Computed values

## TaNb5AsP5 [Cm], neutral P vacancy (site 1 of 5), 36-atom cell
DFT (PBEsol) results
mean outward displacement of first-shell atoms from the defect site: 0.009 Å
maximum host-atom displacement: 0.045 Å